{"compound": "Rb₂CdO₂", "space_group": "Pbcn", "system": "hole carriers", "method": "r2SCAN + SOC", "remark": "The holes are so heavy that they may hop rather than move in bands, which the calculation assumes", "S at carrier concentration 1e+18 cm⁻³ and T = 300 K [μV K⁻¹]": 769, "S at carrier concentration 1e+19 cm⁻³ and T = 300 K [μV K⁻¹]": 570, "S at carrier concentration 1e+20 cm⁻³ and T = 300 K [μV K⁻¹]": 372, "S at carrier concentration 1e+21 cm⁻³ and T = 300 K [μV K⁻¹]": 179}
{"compound": "TeSO4", "space_group": "Ima2", "system": "holes", "method": "r2SCAN + SOC", "S at carrier concentration 1e+18 cm⁻³ and T = 300 K [μV K⁻¹]": 720, "S at carrier concentration 1e+19 cm⁻³ and T = 300 K [μV K⁻¹]": 522, "S at carrier concentration 1e+20 cm⁻³ and T = 300 K [μV K⁻¹]": 325, "S at carrier concentration 1e+21 cm⁻³ and T = 300 K [μV K⁻¹]": 134}